Computed values

GeAsS (P-3m1) by r²SCAN+D4 => calculated band gap 0.3 eV
Lu4Hf2O7N2 (C2/m) by r2SCAN => volume 13 Å³ per atom